Relaxed structures from a DFT study of these cases:
- a C vacancy with added 2 H near the interface of SiO2 on the polar faces of 4H-SiC
- a C vacancy near the interface of SiO2 on the polar faces of 4H-SiC

They can include metastable forms and reference structures, such as a clean host or a free molecule. Learned potentials proposed many of the starting structures, and made any amorphous part.

A periodic cell (C90H10O63Si120, charge +1, net moment 1 μB), relaxed in r2SCAN:
283
Lattice="11.0972 0 0 -0.4268 11.089 0 -0.8096 0.6209 25.9901" pbc="T T T"
C 4.064 4.627 0.493
C 4.93 1.627 0.631
C 3.173 7.615 0.611
C 10.851 0.1 0.745
C 7.962 1.03 0.718
C 1.886 2.373 0.742
C 0.973 5.292 0.713
C 6.162 6.853 0.682
C 8.279 9.015 0.686
C 2.317 10.55 0.738
C 10.014 3.041 0.77
C 7.035 3.881 0.76
C 9.185 6.057 0.801
C 0.182 8.278 0.785
C 5.305 9.806 0.765
Si 2.756 5.845 1.15
Si 3.626 2.891 1.213
Si 7.036 10.31 1.247
Si 6.597 2.165 1.323
Si 5.741 5.122 1.274
Si 7.856 7.311 1.335
Si 4.881 8.074 1.31
Si 1.895 8.807 1.318
Si 4.033 11.032 1.337
Si 1.459 0.651 1.356
Si 0.605 3.569 1.363
Si 8.74 4.308 1.371
Si -0.224 6.575 1.419
Si 9.984 9.489 1.358
Si 9.635 1.353 1.474
C 3.62 2.89 3.145
C 2.752 5.834 3.111
C 1.467 0.658 3.241
C 6.598 2.142 3.215
C 0.619 3.599 3.248
C 8.738 4.349 3.248
C 5.733 5.103 3.179
C 7.878 7.31 3.224
C 4.883 8.058 3.197
C 1.902 8.793 3.211
C 10.001 9.511 3.246
C 7.037 10.3 3.173
C 4.035 11.024 3.22
C 9.605 1.377 3.313
C -0.221 6.562 3.277
Si 6.175 0.418 3.83
Si 3.183 1.169 3.826
Si 5.312 3.379 3.814
Si 2.34 4.118 3.797
Si 7.441 5.585 3.839
Si 4.451 6.33 3.804
Si 1.498 7.061 3.832
Si 6.593 8.562 3.818
Si 3.605 9.287 3.829
Si 0.211 1.886 3.902
Si 8.305 2.625 3.864
Si 10.447 4.834 3.876
Si 9.584 7.795 3.874
Si 0.62 10.016 3.86
Si 8.728 10.742 3.88
C 6.172 0.408 5.727
C 3.183 1.162 5.733
C 8.309 2.628 5.748
C 5.317 3.375 5.722
C 2.342 4.119 5.716
C 7.445 5.588 5.74
C 4.458 6.331 5.718
C 1.494 7.06 5.737
C 6.591 8.559 5.728
C 3.604 9.274 5.72
C 0.202 1.889 5.786
C 10.447 4.841 5.763
C 9.587 7.8 5.764
C 0.623 10.021 5.764
C 8.725 10.749 5.771
Si 6.601 2.135 6.327
Si 3.611 2.888 6.342
Si 5.733 5.102 6.348
Si 4.03 10.99 6.319
Si 1.483 0.661 6.386
Si 9.58 1.389 6.375
Si 0.644 3.62 6.37
Si 8.733 4.355 6.36
Si 2.766 5.834 6.368
Si -0.214 6.57 6.361
Si 7.867 7.322 6.354
Si 4.885 8.055 6.352
Si 1.907 8.784 6.368
Si 10.012 9.525 6.388
Si 7.015 10.273 6.38
C 6.602 2.134 8.213
C 8.738 4.355 8.25
C 5.732 5.106 8.248
C -0.209 6.576 8.246
C 7.863 7.334 8.24
C 4.019 10.968 8.195
C 1.481 0.667 8.29
C 9.575 1.392 8.262
C 3.618 2.88 8.254
C 0.656 3.62 8.263
C 2.767 5.828 8.28
C 4.886 8.056 8.26
C 1.905 8.783 8.269
C 10.011 9.536 8.282
C 7.009 10.285 8.287
Si 4.894 1.598 8.721
Si 7.001 3.858 8.829
Si 9.166 6.117 8.826
Si 7.864 0.928 8.906
Si 1.931 2.393 8.917
Si 10.048 3.106 8.851
Si 4.043 4.593 8.913
Si 1.058 5.343 8.909
Si 6.166 6.832 8.886
Si 3.189 7.557 8.91
Si 0.196 8.297 8.897
Si 8.293 9.052 8.903
Si 5.299 9.781 8.899
Si 2.328 10.508 8.888
Si -0.666 11.267 8.906
H 4.857 1.305 10.194
C 10.072 3.103 10.723
C 7.015 3.897 10.695
C 9.169 6.142 10.683
C 7.818 0.965 10.844
C 1.971 2.399 10.844
C 4.052 4.604 10.841
C 1.059 5.347 10.829
C 6.165 6.851 10.793
C 3.191 7.568 10.827
C 0.183 8.299 10.795
C 8.281 9.073 10.805
C 5.287 9.812 10.824
C 2.291 10.503 10.79
C -0.68 11.29 10.808
Si 8.77 4.388 11.123
Si 1.471 0.674 11.426
Si 5.781 5.125 11.414
Si -0.254 6.573 11.41
Si 7.882 7.321 11.4
Si 1.88 8.785 11.431
Si 10.006 9.553 11.409
Si 9.588 1.447 11.478
H 5.114 2.345 11.532
Si 0.625 3.634 11.479
Si 2.761 5.855 11.476
Si 4.891 8.071 11.479
Si 6.996 10.302 11.46
Si 6.75 2.313 11.596
Si 3.932 10.896 11.56
Si 3.56 2.997 11.66
C 8.749 4.344 12.852
C 1.485 0.686 13.282
C 5.824 5.092 13.299
C -0.28 6.548 13.313
C 7.904 7.285 13.297
C 1.877 8.805 13.309
C 10.017 9.571 13.279
C 7.018 10.293 13.345
C 0.576 3.636 13.43
C 2.785 5.868 13.386
C 4.919 8.064 13.422
C 9.593 1.464 13.455
C 6.656 2.201 13.482
C 4.016 10.975 13.456
C 3.584 2.947 13.562
Si 7.651 5.457 13.825
Si 10.211 4.815 13.874
Si 1.42 7.087 13.924
Si 9.598 7.83 13.87
Si 0.616 10.053 13.91
Si 6.177 0.427 14.009
Si 3.16 1.148 14.009
Si 0.236 1.881 14.018
Si 8.397 2.903 13.957
Si 5.369 3.444 14.043
Si 4.556 6.313 13.956
Si 6.663 8.536 13.985
Si 8.732 10.785 13.955
Si 2.232 4.225 14.108
Si 3.55 9.206 14.078
C 8.752 4.445 15.184
H 1.261 7.157 15.37
O 9.536 7.959 15.499
O 6.039 0.428 15.615
O 2.954 1.02 15.633
O 4.783 6.183 15.583
O 6.986 8.572 15.614
O 0.661 10.222 15.554
O 8.73 10.527 15.584
O 0.437 1.673 15.673
O 5.539 3.665 15.661
O 1.946 4.513 15.707
O 3.307 8.92 15.682
Si 8.482 9.016 16.161
Si 1.522 0.549 16.261
H 8.738 4.495 16.269
Si 5.174 4.953 16.582
H 10.413 1.811 17.134
O 2.412 6.76 17.143
Si 6.219 0.747 17.181
Si 2.37 5.146 17.153
Si 3.067 8.248 17.159
O 7.454 1.778 17.316
O 3.856 4.583 17.434
O 6.251 5.333 17.713
O 8.743 8.964 17.726
O 4.887 1.465 17.771
O 4.537 8.172 17.809
O 1.636 0.428 17.856
O 6.074 10.402 17.89
O 10.015 1.552 17.975
O 2.088 9.127 18.096
Si 8.596 2.163 18.399
O 1.476 4.575 18.368
O 8.697 3.787 18.52
O 8.939 6.488 18.711
Si 5.567 9.066 18.666
Si 8.381 7.992 18.966
Si 1.466 10.34 18.976
O 6.769 8.069 19.075
Si 4.556 2.222 19.173
O 2.992 2.602 19.293
Si 5.879 5.055 19.312
O 5.487 3.494 19.431
Si 8.7 5.083 19.5
Si 1.876 3.691 19.687
O 0.046 10.024 19.66
O 8.143 1.455 19.782
H 4.825 5.936 19.804
O 4.823 9.555 19.996
O 0.528 2.975 20.229
O 7.235 5.236 20.176
O 2.487 10.688 20.202
O 4.967 1.165 20.315
O 9.037 8.594 20.297
O 9.817 4.869 20.637
Si 4.044 10.771 20.697
Si 10.08 9.702 20.835
O 2.432 4.646 20.9
Si 8.655 1.174 21.286
Si -0.521 3.602 21.311
O 9.245 10.999 21.321
O 9.499 2.49 21.733
O 1.047 6.705 21.749
O -0.232 9.038 22.086
O 7.34 0.931 22.215
Si 1.643 5.257 22.186
O 4.511 10.663 22.243
O 0.4 4.228 22.511
Si 0.189 7.642 22.755
Si 5.62 11.52 23.076
O 9.96 6.798 23.193
O 2.524 5.529 23.515
O 5.224 1.573 23.836
O 1.136 7.914 24.047
O 8.831 4.456 24.088
O 4.09 3.696 24.205
O 9.773 2.027 24.305
O 5.086 5.978 24.3
O 3.938 8.17 24.255
O 6.681 8.239 24.26
O 2.393 10.108 24.319
O 8.71 10.367 24.317
O 6.161 10.648 24.311
O 0 11.224 24.316
O 2.617 1.576 24.351
Si 9.588 5.874 24.458
Si 3.679 5.175 24.596
Si 4.067 2.203 24.737
Si 5.326 7.504 24.801
Si 2.444 8.552 24.75
Si 7.32 9.66 24.821
Si 1.499 11.308 24.883
Si 9.634 11.617 24.868
Si 8.802 3.115 25.029
O 7.452 2.13 25.311
O -0.096 5.657 25.274
O 8.548 6.76 25.343
H 0.994 3.006 25.636
H 6.259 4.493 25.655
H -0.652 8.85 25.68
H 4.463 10.436 25.662

A periodic cell (C90H10O63Si120, charge +2), relaxed in r2SCAN:
283
Lattice="11.0972 0 0 -0.4268 11.089 0 -0.8096 0.6209 25.9901" pbc="T T T"
C 4.063 4.618 0.498
C 4.93 1.619 0.634
C 3.172 7.607 0.613
C 10.85 0.094 0.748
C 7.962 1.023 0.721
C 1.886 2.365 0.747
C 0.972 5.285 0.715
C 6.161 6.845 0.685
C 8.277 9.008 0.687
C 2.316 10.542 0.742
C 10.014 3.033 0.774
C 7.035 3.872 0.765
C 9.184 6.048 0.805
C 0.181 8.27 0.789
C 5.304 9.798 0.768
Si 2.755 5.836 1.149
Si 3.626 2.883 1.213
Si 7.035 10.302 1.244
Si 6.595 2.157 1.324
Si 5.74 5.113 1.274
Si 7.854 7.303 1.334
Si 4.88 8.065 1.308
Si 1.894 8.799 1.317
Si 4.032 11.025 1.336
Si 1.457 0.643 1.355
Si 0.605 3.562 1.365
Si 8.739 4.299 1.373
Si -0.225 6.567 1.419
Si 9.982 9.481 1.356
Si 9.634 1.346 1.476
C 2.751 5.824 3.117
C 1.466 0.65 3.246
C 6.596 2.133 3.222
C 3.62 2.881 3.152
C 5.732 5.093 3.185
C 7.877 7.3 3.226
C 4.882 8.049 3.2
C 1.9 8.784 3.214
C 10 9.503 3.248
C 7.036 10.292 3.176
C 4.034 11.015 3.225
C 9.602 1.37 3.32
C 0.619 3.591 3.255
C 8.736 4.338 3.257
C -0.222 6.552 3.281
Si 6.174 0.409 3.828
Si 3.182 1.16 3.825
Si 5.311 3.37 3.817
Si 2.341 4.107 3.8
Si 7.44 5.577 3.839
Si 4.45 6.319 3.801
Si 1.496 7.051 3.83
Si 6.593 8.553 3.814
Si 3.604 9.277 3.825
Si 0.209 1.878 3.903
Si 8.3 2.615 3.869
Si 10.446 4.825 3.878
Si 9.583 7.787 3.872
Si 0.618 10.008 3.857
Si 8.727 10.733 3.878
C 6.17 0.396 5.733
C 3.182 1.152 5.741
C 5.315 3.363 5.735
C 2.343 4.105 5.732
C 7.444 5.579 5.746
C 4.456 6.318 5.721
C 1.492 7.049 5.739
C 6.591 8.549 5.729
C 3.602 9.262 5.722
C 0.199 1.881 5.792
C 8.299 2.616 5.767
C 10.444 4.83 5.772
C 9.587 7.792 5.766
C 0.623 10.013 5.766
C 8.725 10.741 5.773
Si 6.589 2.119 6.336
Si 3.614 2.873 6.348
Si 5.733 5.094 6.348
Si 4.886 8.041 6.342
Si 4.029 10.978 6.307
Si 1.479 0.653 6.383
Si 9.578 1.379 6.377
Si 0.641 3.61 6.375
Si 8.729 4.346 6.365
Si 2.765 5.825 6.368
Si -0.216 6.561 6.36
Si 7.867 7.314 6.351
Si 1.904 8.772 6.36
Si 10.011 9.517 6.384
Si 7.018 10.262 6.373
C -0.212 6.569 8.25
C 7.865 7.326 8.241
C 4.019 10.944 8.196
C 1.479 0.663 8.295
C 9.572 1.385 8.27
C 6.579 2.11 8.26
C 3.625 2.861 8.297
C 0.654 3.613 8.273
C 8.73 4.343 8.263
C 5.731 5.096 8.255
C 2.765 5.82 8.283
C 4.887 8.038 8.254
C 1.903 8.771 8.266
C 10.012 9.531 8.283
C 7.015 10.275 8.287
Si 4.872 1.555 8.724
Si 6.992 3.848 8.84
Si 9.164 6.109 8.827
Si 7.869 0.912 8.914
Si 1.924 2.39 8.928
Si 10.046 3.099 8.856
Si 4.043 4.598 8.922
Si 1.056 5.34 8.911
Si 6.171 6.822 8.882
Si 3.189 7.55 8.903
Si 0.193 8.291 8.892
Si 8.3 9.042 8.899
Si 5.314 9.751 8.873
Si 2.317 10.494 8.867
Si -0.667 11.261 8.905
H 4.788 1.095 10.275
C 10.072 3.104 10.731
C 6.989 3.879 10.71
C 9.168 6.139 10.686
C 4.047 4.657 10.847
C 1.058 5.356 10.834
C 6.177 6.848 10.792
C 3.193 7.584 10.824
C 0.19 8.309 10.793
C 8.296 9.071 10.805
C 5.321 9.778 10.8
C 2.313 10.528 10.775
C -0.67 11.295 10.81
C 7.823 0.958 10.852
C 1.986 2.413 10.859
Si 8.768 4.387 11.13
Si 1.477 0.691 11.431
Si 5.78 5.136 11.427
Si -0.255 6.579 11.414
Si 7.891 7.323 11.404
Si 1.881 8.791 11.426
Si 10.014 9.559 11.412
Si 9.601 1.45 11.492
Si 0.623 3.647 11.49
Si 2.751 5.885 11.483
Si 4.902 8.047 11.475
Si 7.021 10.291 11.465
Si 3.974 10.806 11.481
H 4.993 2.336 11.554
Si 6.786 2.306 11.623
Si 3.546 3.09 11.678
C 8.745 4.356 12.857
C 1.484 0.701 13.278
C 5.822 5.11 13.304
C -0.28 6.564 13.315
C 7.906 7.296 13.299
C 1.88 8.829 13.297
C 10.02 9.582 13.281
C 7.024 10.302 13.345
C 4.036 11.051 13.342
C 0.572 3.654 13.435
C 2.78 5.894 13.393
C 4.923 8.083 13.414
C 9.595 1.476 13.467
C 6.65 2.219 13.484
C 3.571 2.985 13.575
Si 7.65 5.472 13.833
Si 10.209 4.832 13.88
Si 1.417 7.111 13.928
Si 9.598 7.843 13.876
Si 0.615 10.071 13.912
Si 6.187 0.446 13.993
Si 3.154 1.177 13.986
Si 0.241 1.899 14.026
Si 8.403 2.921 13.97
Si 4.554 6.332 13.963
Si 6.669 8.546 13.991
Si 3.552 9.222 14.049
Si 8.738 10.794 13.965
Si 5.362 3.469 14.058
Si 2.218 4.257 14.127
C 8.749 4.463 15.191
H 1.251 7.209 15.371
O 9.536 7.97 15.501
O 6 0.432 15.591
O 2.98 0.992 15.604
O 4.795 6.211 15.583
O 6.988 8.581 15.615
O 0.659 10.236 15.551
O 8.728 10.535 15.588
O 0.472 1.696 15.671
O 5.543 3.69 15.668
O 1.922 4.551 15.715
O 3.329 8.98 15.655
Si 8.483 9.025 16.172
Si 1.541 0.557 16.259
H 8.736 4.511 16.276
Si 5.177 4.982 16.591
O 2.422 6.801 17.108
Si 3.082 8.287 17.14
Si 6.214 0.752 17.165
H 10.439 1.859 17.168
Si 2.365 5.188 17.16
O 7.454 1.779 17.286
O 3.849 4.613 17.422
O 6.251 5.363 17.718
O 8.748 8.97 17.731
O 4.884 1.463 17.762
O 4.553 8.194 17.777
O 1.647 0.45 17.852
O 6.09 10.407 17.86
O 10.006 1.548 17.971
O 2.105 9.164 18.072
Si 8.585 2.164 18.39
O 1.481 4.624 18.38
O 8.687 3.788 18.505
O 8.932 6.486 18.698
Si 5.577 9.081 18.653
Si 8.383 7.99 18.969
Si 1.469 10.357 18.974
O 6.771 8.08 19.072
Si 4.554 2.233 19.162
O 2.993 2.628 19.264
Si 5.882 5.065 19.318
O 5.495 3.501 19.399
Si 8.7 5.082 19.493
O 0.049 10.024 19.646
Si 1.881 3.712 19.685
O 8.127 1.453 19.768
H 4.824 5.938 19.815
O 4.82 9.58 19.968
O 0.535 2.985 20.213
O 7.239 5.238 20.178
O 2.485 10.701 20.202
O 4.957 1.185 20.312
O 9.048 8.584 20.297
O 9.821 4.868 20.624
Si 4.044 10.786 20.691
Si 10.086 9.701 20.828
O 2.441 4.649 20.907
Si 8.652 1.172 21.272
Si -0.518 3.601 21.299
O 9.242 10.997 21.301
O 9.501 2.486 21.714
O 1.047 6.703 21.752
O -0.227 9.04 22.08
O 7.343 0.93 22.21
Si 1.642 5.255 22.19
O 4.517 10.665 22.232
O 0.399 4.224 22.505
Si 0.188 7.643 22.754
Si 5.624 11.518 23.073
O 9.959 6.799 23.197
O 2.518 5.524 23.524
O 5.226 1.565 23.839
O 1.132 7.914 24.049
O 8.831 4.452 24.091
O 4.089 3.689 24.208
O 9.77 2.02 24.304
O 5.085 5.969 24.305
O 3.938 8.162 24.257
O 6.682 8.229 24.263
O 2.398 10.103 24.325
O 8.711 10.358 24.319
O 6.162 10.64 24.307
O 0 11.217 24.319
O 2.616 1.57 24.355
Si 9.589 5.87 24.458
Si 3.677 5.168 24.597
Si 4.067 2.195 24.736
Si 2.444 8.546 24.749
Si 5.326 7.495 24.801
Si 7.319 9.652 24.819
Si 1.5 11.302 24.884
Si 9.633 11.611 24.867
Si 8.801 3.11 25.029
O 7.452 2.123 25.317
O -0.096 5.648 25.278
O 8.549 6.753 25.349
H 0.994 3 25.641
H 6.259 4.484 25.66
H -0.652 8.84 25.683
H 4.462 10.429 25.665

A periodic cell (C90H10O63Si120, charge +4), relaxed in r2SCAN:
283
Lattice="11.0972 0 0 -0.4268 11.089 0 -0.8096 0.6209 25.9901" pbc="T T T"
C 4.066 4.635 0.482
C 4.938 1.636 0.62
C 3.189 7.629 0.595
C 10.869 0.107 0.726
C 7.981 1.041 0.682
C 1.897 2.386 0.726
C 10.021 3.04 0.744
C 7.037 3.885 0.74
C 0.964 5.279 0.663
C 9.222 6.043 0.742
C 6.184 6.86 0.669
C 8.301 9.027 0.67
C 5.317 9.817 0.749
C 2.333 10.565 0.723
C 0.21 8.293 0.768
Si 3.633 2.906 1.209
Si 2.774 5.879 1.152
Si 7.038 10.327 1.234
Si 1.469 0.663 1.348
Si 6.591 2.175 1.315
Si 5.742 5.138 1.269
Si 7.855 7.354 1.337
Si 4.89 8.095 1.306
Si 1.921 8.836 1.318
Si 4.04 11.05 1.331
Si 0.599 3.565 1.362
Si 8.742 4.304 1.355
Si -0.208 6.629 1.432
Si 9.994 9.513 1.354
Si 9.647 1.359 1.464
C 3.634 2.899 3.137
C 2.76 5.846 3.102
C 1.486 0.669 3.232
C 6.617 2.148 3.2
C 0.633 3.611 3.234
C 8.754 4.363 3.223
C 5.743 5.113 3.167
C 7.9 7.316 3.208
C 4.896 8.071 3.191
C 1.923 8.808 3.208
C 10.022 9.521 3.235
C 7.056 10.309 3.157
C 4.052 11.034 3.213
C 9.624 1.385 3.297
C -0.203 6.573 3.263
Si 6.185 0.428 3.829
Si 3.198 1.181 3.829
Si 8.324 2.636 3.848
Si 5.321 3.391 3.81
Si 2.355 4.129 3.798
Si 7.45 5.594 3.835
Si 4.463 6.346 3.808
Si 1.52 7.085 3.843
Si 6.602 8.578 3.818
Si 3.622 9.311 3.845
Si 0.229 1.895 3.898
Si 10.459 4.845 3.87
Si 9.595 7.817 3.881
Si 0.637 10.034 3.865
Si 8.741 10.755 3.877
C 6.191 0.418 5.72
C 3.201 1.173 5.735
C 8.339 2.641 5.718
C 5.333 3.384 5.708
C 2.36 4.129 5.713
C 10.466 4.854 5.748
C 7.458 5.597 5.727
C 4.468 6.346 5.713
C 1.511 7.077 5.737
C 6.605 8.566 5.717
C 3.623 9.302 5.74
C 0.225 1.899 5.773
C 9.601 7.808 5.757
C 0.639 10.032 5.762
C 8.741 10.756 5.759
Si 6.636 2.149 6.298
Si 3.629 2.895 6.346
Si 8.754 4.366 6.349
Si 5.745 5.112 6.344
Si 4.055 11.023 6.35
Si 1.501 0.668 6.392
Si 9.606 1.398 6.362
Si 0.66 3.629 6.369
Si 2.78 5.843 6.377
Si -0.197 6.58 6.365
Si 7.88 7.327 6.354
Si 4.9 8.068 6.364
Si 1.924 8.8 6.385
Si 10.028 9.533 6.391
Si 7.033 10.279 6.378
C 9.604 1.396 8.238
C 6.659 2.152 8.157
C 8.758 4.367 8.23
C 5.737 5.115 8.237
C -0.196 6.586 8.242
C 7.87 7.337 8.23
C 1.497 0.672 8.291
C 3.636 2.884 8.266
C 0.669 3.628 8.252
C 2.777 5.837 8.284
C 4.896 8.075 8.267
C 1.924 8.803 8.28
C 10.02 9.538 8.276
C 7.023 10.286 8.279
C 4.052 11.026 8.262
Si 4.976 1.671 8.723
Si 10.061 3.11 8.84
Si 7.024 3.873 8.793
Si 9.177 6.125 8.82
Si 7.904 0.925 8.871
Si 1.93 2.397 8.922
Si 4.048 4.595 8.919
Si 1.065 5.348 8.914
Si 6.171 6.839 8.888
Si 3.199 7.563 8.921
Si 0.208 8.305 8.903
Si 8.303 9.049 8.903
Si 5.314 9.798 8.918
Si 2.346 10.529 8.911
Si -0.651 11.265 8.903
H 5.346 1.753 10.208
C 10.047 3.097 10.706
C 6.984 3.867 10.658
C 9.158 6.132 10.671
C 7.881 0.924 10.801
C 1.883 2.397 10.84
C 4.044 4.536 10.845
C 1.046 5.34 10.828
C 6.15 6.837 10.789
C 3.189 7.552 10.834
C 0.18 8.295 10.795
C 8.274 9.052 10.799
C 5.277 9.847 10.84
C 2.303 10.52 10.811
C -0.68 11.267 10.798
Si 8.754 4.38 11.103
Si 1.44 0.666 11.443
Si 5.759 5.096 11.414
Si -0.266 6.565 11.418
Si 7.87 7.304 11.406
Si 9.995 9.538 11.416
Si 9.612 1.43 11.471
Si 6.856 2.256 11.504
Si 0.576 3.635 11.483
Si 2.745 5.83 11.493
Si 4.882 8.056 11.501
Si 1.869 8.767 11.451
Si 7.01 10.285 11.467
H 4.253 1.505 11.569
Si 3.906 10.841 11.64
Si 3.428 2.959 11.677
C 8.714 4.333 12.827
C 1.456 0.673 13.29
C 6.556 2.161 13.342
C 5.795 5.076 13.278
C -0.308 6.53 13.316
C 7.881 7.266 13.296
C 1.854 8.787 13.319
C 9.996 9.556 13.278
C 7.002 10.278 13.34
C 9.563 1.448 13.439
C 0.536 3.624 13.428
C 2.759 5.851 13.391
C 4.899 8.049 13.431
C 3.981 10.946 13.486
C 3.529 2.932 13.564
Si 7.612 5.439 13.816
Si 8.352 2.883 13.907
Si 10.17 4.795 13.873
Si 1.392 7.067 13.939
Si 9.573 7.815 13.879
Si 0.59 10.037 13.925
Si 6.151 0.403 13.994
Si 3.12 1.133 14.043
Si 0.204 1.871 14.032
Si 5.319 3.428 13.998
Si 4.534 6.291 13.961
Si 6.647 8.519 13.998
Si 8.713 10.769 13.96
Si 2.185 4.218 14.126
Si 3.521 9.17 14.109
C 8.682 4.408 15.16
H 1.236 7.142 15.385
O 9.515 7.95 15.501
O 6.053 0.492 15.589
O 5.533 3.621 15.609
O 4.782 6.144 15.573
O 6.975 8.57 15.616
O 0.635 10.211 15.561
O 8.716 10.522 15.581
O 2.925 1.007 15.655
O 0.412 1.663 15.675
O 1.89 4.507 15.711
O 3.286 8.902 15.698
H 8.652 4.431 16.247
Si 8.472 9.015 16.176
Si 1.489 0.535 16.283
Si 5.165 4.897 16.562
O 2.416 6.734 17.14
Si 6.22 0.758 17.177
H 10.43 1.844 17.184
Si 2.356 5.122 17.16
Si 3.055 8.226 17.184
O 7.457 1.784 17.314
O 3.836 4.52 17.389
O 6.244 5.279 17.684
O 8.748 8.976 17.733
O 4.885 1.465 17.771
O 4.531 8.161 17.809
O 6.063 10.392 17.845
O 1.19 11.506 17.87
O 10.011 1.543 17.999
O 2.069 9.109 18.102
Si 8.593 2.171 18.403
O 1.472 4.561 18.383
O 8.708 3.795 18.505
Si 5.567 9.064 18.649
O 8.945 6.498 18.706
Si 8.379 7.996 18.97
Si 1.454 10.325 18.984
O 6.768 8.067 19.056
Si 4.548 2.215 19.178
O 2.98 2.581 19.301
Si 5.873 5.045 19.295
O 5.47 3.492 19.443
Si 8.698 5.091 19.485
Si 1.871 3.671 19.697
O 0.029 10.017 19.657
O 8.122 1.474 19.787
H 4.819 5.942 19.757
O 4.835 9.562 19.983
O 7.229 5.239 20.155
O 2.479 10.668 20.207
O 4.959 1.16 20.323
O 0.521 2.968 20.252
O 9.019 8.599 20.313
O 9.807 4.878 20.636
Si 4.037 10.761 20.684
Si 10.062 9.716 20.827
O 2.43 4.628 20.913
Si 8.647 1.188 21.28
Si -0.538 3.611 21.308
O 9.238 11.016 21.327
O 1.068 6.721 21.74
O 9.48 2.505 21.751
O -0.236 9.067 22.086
O 7.341 0.935 22.228
Si 1.633 5.259 22.173
O 4.501 10.649 22.239
O 0.371 4.259 22.523
Si 0.207 7.672 22.719
Si 5.614 11.507 23.051
O 9.969 6.821 23.163
O 2.505 5.527 23.525
O 5.232 1.547 23.855
O 1.141 7.936 24.036
O 8.821 4.468 24.079
O 4.125 3.707 24.204
O 3.961 8.187 24.246
O 2.61 1.607 24.348
O 9.78 2.028 24.297
O 5.095 5.984 24.296
O 6.727 8.213 24.269
O 2.426 10.129 24.316
O 8.726 10.363 24.308
O 6.158 10.625 24.296
O 0.015 11.22 24.303
Si 9.593 5.877 24.386
Si 3.684 5.181 24.565
Si 4.073 2.209 24.712
Si 2.459 8.568 24.715
Si 5.341 7.51 24.774
Si 7.332 9.664 24.789
Si 9.65 11.614 24.837
Si 1.515 11.324 24.856
Si 8.806 3.114 24.998
O 7.452 2.13 25.3
O -0.11 5.737 25.275
O 8.599 6.777 25.345
H 1.004 3.021 25.62
H 6.256 4.492 25.634
H 4.475 10.446 25.646
H -0.62 8.861 25.663
